Computed values

## O8 Si3 Sn1 [P-4m2]
PBEsol results
computed band gap: 3.56 eV